{"compound": "Mn₄NO", "space_group": "I4₁md", "method": "DFT (PBEsol)", "remark": "not the ground state", "volume [Å³/atom]": 10.0}
{"compound": "Hf₄FeAl₂O", "space_group": "P3̄m1", "method": "DFT (PBEsol)", "density [g/cm³]": 10.64, "mean distance to the nearest neighbour [Å]": 2.519, "lattice constant a [Å]": 3.120, "lattice constant c [Å]": 15.55, "mean distance from the Hf site to its first shell of neighbours [Å]": 2.803}
{"compound": "NbW₂MoS₈", "space_group": "P3m1", "system": "+1.2% uniaxial strain along [1-100]", "method": "HSE12", "calculated band gap [eV]": 0.00}
{"compound": "ZrGeO₄", "space_group": "Cmmm", "method": "DFT (r2SCAN)", "formation energy [eV/atom]": -2.67}
{"compound": "BaTa₄O₆", "space_group": "P4/mmm", "method": "SCAN+rVV10", "density of states within about 0.4 eV of the Fermi level [states/eV per atom]": 0.181}
{"compound": "Zr₂PtNi", "space_group": "Amm2", "method": "LAK", "density of states within about 0.2 eV of the Fermi level [states/eV per atom]": 0.503, "mean Fermi velocity [10⁵ m/s]": 3.959}
{"compound": "MnFeS₂", "space_group": "P4̄m2", "method": "rev-vdW-DF2", "remark": "doubtful", "orbital moment of the most magnetic element [μB]": 0.012}
{"compound": "MoCo5Si4", "space_group": "P4/mmm", "method": "DFT (r2SCAN)", "remark": "doubtful", "elastic constant C44 [GPa]": 97.53, "Poisson's ratio (Hill average)": 0.332, "longitudinal speed of sound in a polycrystal [km/s]": 6.896, "transverse speed of sound in a polycrystal [km/s]": 3.462, "elastic Debye temperature [K]": 520.9}